| formula | symmetry | case | functional | remark | result |
|---|---|---|---|---|---|
| gaseous SnH3(OH)⁺ | - | doublet, cation of: trihydrido(hydroxo)tin | ωB97X-D3(BJ) | - | zero-point energy 0.849 eV; lowest harmonic wavenumber 111 cm-1; highest harmonic wavenumber 3642 cm-1 |
| BaNi$_{2}$Si$_{2}$ | #63 | r2SCAN structure, axes b < a < c | DFT-r2SCAN | - | mean Fermi velocity 5.05 ×10⁵ m/s |
| the aqueous conversion of [Co(HO2)3(H2O)3]⁻ (octahedral, quartet, ligand bound by 3 O, protonated at O ×3) to [Co(HO2)3(H2O)2]⁻ (trigonal bipyramidal, quartet, ligand bound by 3 O, protonated at O ×3) | - | balanced by liquid water; ligand, in any protonation state: peroxide | r2SCAN-D4/SMD//B3LYP-D4 with no outer waters | not checked against measurements | standard Gibbs energy change at 25 °C -25.4 kJ/mol |
| ruthenium aluminide | #221 | in shear on (112) along [-1-11], other stresses relaxed | DFT-r2SCAN | - | true shear stress (at 1.4% shear strain) 1.43 GPa; true shear stress (at 3.5% shear strain) 3.54 GPa; true shear stress (at 7% shear strain) 6.92 GPa; true shear stress (at 10.5% shear strain) 10.1 GPa; true shear stress (at 14% shear strain) 12.9 GPa; true shear stress (at 17.5% shear strain) 15.3 GPa |
| an isolated pair of neutral H and N atoms | - | lowest electronic state found, the interaction energy over the bare nuclei's repulsion | scalar-relativistic r2SCAN | not checked against measurements | screening function (0.25 Å apart) 0.348; screening function (0.3 Å apart) 0.282; screening function (0.35 Å apart) 0.224; screening function (0.4 Å apart) 0.174; screening function (0.45 Å apart) 0.133; screening function (0.5 Å apart) 0.0975 |
| Ir(111), with a quarter layer of O in fcc hollows (2×2) | - | C atom (bonded to H and 2 C, and to Ir of the surface; C-C 1.42 to 1.49 Å, C-surface Ir 2.23 Å) of intact adsorbed pyrrole, coverage 0.98 per nm² | RPBE ΔSCF on r2SCAN+rVV10 geometries | its lab check passed, but had no case like this; a bond of the surface opens | core-level C 1s binding energy (from the Fermi level, calibrated to one measured line) 284.26 eV |
| low-density a-InGaZnO$_{4}$ (ρ = 4.75 g/cm³) | - | O atom (bonded to 2 In and 1 Ga at 1.85 to 2.16 Å), defect-free, quenched sample 4 | DFT-r2SCAN | such values missed their lab check; a learned potential made the glass | quadrupole coupling C_Q of ¹⁷O 4.71 MHz; field-gradient asymmetry η 0.53 |
| monoclinic HfO$_{2}$(010) sandwiched between TiN(001) electrodes with an excess of 3.7 O atoms/nm² | - | Ti atom (bonded to 1 C at 1.88 Å and 5 N at 2.10 to 2.44 Å; bonded to the added C; 0.3 Å outside the electrode's outer plane) at C on O's site (2.2 Å into the monoclinic HfO2(010) from the electrode's outer plane) in a stack | LAK ΔSCF on r2SCAN geometries | atoms' shifts narrowly missed their lab check; one small model of the interface | core-level Ti 2p3/2 binding energy (from the Fermi level, calibrated to one measured line) 455.23 eV; core-level Ti 2p binding-energy shift (relative to the mean line inside the electrode without the defect) 0.40 eV |
| surface-hydroxylated α-Al$_{2}$O$_{3}$(0001) with bridge-bonded OH at an areal density of 15.3 nm⁻² | - | band of the bend of CH bonded to two C (mixed with the C-C stretch of CH bonded to two C; bend of OH bonded to two Al and Hf; the 2nd highest in wavenumber of 7 such; one mode per cell) at the reacting site after the step O-H* + Hf(MeCp)2Me(OMe) → O-Hf(MeCp)2(OMe)* + CH4, 1.4 nm² cell | rev-vdW-DF2 | such values missed their lab check in r2SCAN+rVV10; the product may have lower forms | harmonic wavenumber 1114 cm-1 |
| reaction Al(CH$_{3}$)$_{3}$Cl* + ScCl$_{2}$* → Al(CH$_{3}$)$_{2}$Cl* + Sc(CH$_{3}$)Cl$_{2}$* on the Al/Sc-terminated Al$_{3}$Sc(111) surface | - | - | RPBE//rev-vdW-DF2 | this method puts whole depositions too far uphill; an adsorbate has partly split | reaction energy (each species adsorbed separately) -0.54 eV |
| the reaction CH2CCHCCH2* → CH2CCHCCH* + H* on Al/Rh-terminated RhAl(110) | - | - | harmonic transition-state theory on RPBE//rev-vdW-DF2 | the barrier may be far too high, as the path may not begin at the reactant's lowest pose | log10 of the forward rate constant in s⁻¹ (200 °C) 5.6; log10 of the forward rate constant in s⁻¹ (300 °C) 6.9; log10 of the forward rate constant in s⁻¹ (400 °C) 7.9; log10 of the backward rate constant in s⁻¹ (300 °C, per site at unit coverages) 7.2 |
| cyclo[C(C(C)(CH2))CHCHC(CO)CHCH] adsorbed on Ru(10-11) | - | - | rev-vdW-DF2 | - | net Bader charge on the adsorbate -1.69 e; work function change on adsorption (one adsorbate per 1.59 nm²) -0.60 eV; highest harmonic wavenumber of the adsorbate 3075 cm-1 |
| interstitial O in amorphous Ga-Zn oxide (Ga:Zn = 2:1) | - | at a site where it rests at charge 0 as a peroxide ion, with O bonded to Ga at 2.06 Å, Ga at 2.22 Å, and O bonded to Ga at 1.95 Å, Ga at 2.08 Å | HISS | a learned potential made the glass; not checked against measurements, and a related check on crystals missed; one site in one model | transition level below conduction band (0/-2) 1.87 eV; transition level above valence band (0/-2) 1.92 eV |
| YAl$_{3}$N$_{4}$ | #8 | B-on-Al substitution, an ordered alloy, on the 2a site with 4 N neighbours at a mean 1.92 Å, in the growth that favours it most, with chemical potentials relative to the elements of -0.43 eV for B and -0.94 eV for Al | r2SCAN with HSE06 band edges | the host itself is unstable; the chemical potentials are unsure; an unsure finite-size correction; not checked against measurements | formation energy with Fermi level at valence band top (charge +4) -0.82 eV |
| gaseous Co(allyl)(CO)⁻ | - | doublet, anion of: (allyl)(carbonyl)cobalt | ωB97X-D3(BJ) | - | zero-point energy 2.074 eV |
| gaseous GaHI | - | name: hydridoiodogallium | PBE0-D3(BJ)//ωB97X-D3(BJ) | not checked against measurements; probably a little low, as the bonds to iodine come out too short | vertical electron affinity 1.47 eV; anion vertical detachment energy 2.45 eV |
| (11$\bar{2}$0)-oriented 180° domain wall in Zn$_{0.917}$Cd$_{0.083}$O with the wurtzite structure | - | the armchair inversion boundary, one random arrangement of 240 sites | PBEsol on r2SCAN+rVV10 geometries | not checked against measurements | wall energy 176 mJ/m²; mean barrier for the wall to move one step, held flat 128 mJ/m² |
| gaseous NbMe⁻ | - | quartet, anion of: methylniobium | B2GP-PLYP-D3(BJ)//ωB97X-D3(BJ) | a ground state's spin is unsure; spin-contaminated | electronic energy of the sextet relative to the quartet 0.18 eV |
| Hf–O bond scission in Hf(OH)$_{3}$-OHf(OH)$_{3}$, a molecular model of HfO$_{2}$, via acidic hydrolysis with H$_{3}$O⁺ in water | - | 1 further explicit water, etchant at 1 mol/L, hydrolysis | ωB97M-V/SMD//B3LYP-D4 | this method missed its lab check; the metal has fewer neighbors than in many solids, so may react far more easily than its film; the metal may hold too few waters; with so few waters the separated reactants lie too high, so the etchant seems too reactive; ωB97M-V's barriers on metals are below measured ones; forms with a further bridge, which can be much lower, were left out | gas-phase electronic part of the Gibbs energy barrier at 25 °C 60.0 kJ/mol; continuum solvation part of the Gibbs energy barrier at 25 °C 2.2 kJ/mol; zero-point part of the Gibbs energy barrier at 25 °C -4.3 kJ/mol; thermal enthalpy part of the Gibbs energy barrier at 25 °C -3.2 kJ/mol; entropic (-TΔS) part of the Gibbs energy barrier at 25 °C 6.0 kJ/mol |
| reaction HF + Si(OH)$_{3}$(NH$_{2}$) → NH$_{3}$ + SiF(OH)$_{3}$ in aqueous solution | - | undissociated molecules at 1 mol/L in pure water, no explicit solvent | ωB97M-V/SMD//B3LYP-D4 | checked against only a few measurements; the continuum hydrates HF too weakly | Gibbs energy of reaction at 25 °C -78.5 kJ/mol; electronic energy of reaction -76.3 kJ/mol |
| isolated neutral In–Pt diatomic system | - | lowest electronic state found, relative to the separate atoms | scalar-relativistic MP2 | not checked against measurements | interaction energy (0.9 Å apart) 481.6 eV; interaction energy (1 Å apart) 305.2 eV |
| isolated neutral Nb–Bi diatomic system | - | lowest electronic state found, relative to the separate atoms | scalar-relativistic MP2 | not checked against measurements; lacks spin-orbit coupling, which matters here | interaction energy (2 Å apart) 2.385 eV; interaction energy (2.2 Å apart) -1.172 eV; interaction energy (2.4 Å apart) -2.406 eV |
| Ge(100)-(2×1), with one H on each dimer atom | - | BCl3 adsorbed, 1.28 nm² cell | ωB97M-V//r2SCAN+rVV10 | not checked against measurements | molecular adsorption energy (negative if bound) -0.24 eV |
| non-crystalline In-Zn oxide of metal composition In:Zn = 1:5 | - | Zn atom (bonded to 4 O; 2.54 Å from the defect) at an O vacancy (charge +2; the missing O was bonded to 2 In and 2 Zn; nearest metals In at 1.8 Å, Zn at 2.2 Å, Zn at 2.5 Å, In at 2.9 Å and Zn at 3.2 Å) | HSE06 on r2SCAN geometries | such values missed their lab check; a learned potential made the glass | quadrupole coupling C_Q of ⁶⁷Zn 28.2 MHz |